MgPt5Ga (P4/mmm) / DFT (r2SCAN) / heat of formation -0.5 eV atom⁻¹